First-principles data

Y₃Al₃Ta₂O₁₄ (C2)
functional: MACE-MPA-0 (machine-learned potential)
remark: without LO-TO splitting
maximum zone-center phonon frequency (no LO-TO splitting): 870 cm^-1

Cu₂HgSnSSe₃ (Cm), uniaxial strain ∥ [001]: -1.5%
functional: vdW-DF-cx
volume per atom: 24 A^3/atom